First-principles data

[LAK ΔSCF on r2SCAN geometries] amorphous InGaZnO4, O atom (neighbours Ga at 1.91 Å (which has 5 O), In at 2.10 Å (5 O), In at 2.17 Å (6 O); 2.4 Å from the defect) at an O vacancy holding one H (charge +1; as H on metal; the missing O was bonded to 1 In and 3 Ga; nearest metals Ga at 2.0 Å, Ga at 2.3 Å, Ga at 2.4 Å, In at 2.5 Å and Ga at 3.7 Å) (remark: not checked against measurements; a learned potential made the glass; without the cell's charged background, about 0.2 eV higher per unit of positive charge): core-level O 1s binding-energy shift (relative to its element's mean in the defect-free film) = -0.25 eV